First-principles data

crystal; space group; method; remark; energy of mixing ΔE_mix (reference states: NaCl and NaI, both in space group Fm-3m) [meV/atom]
Na4I3Cl; Pm-3m; DFT (PBEsol); doubtful: the cell and its end members may not have kept one structure; 41.37